DFT results

(P3N3Br2Cl4)(Br2) [Cm, monoclinic] by r2SCAN+D4 => cell volume per atom 26 Å³/atom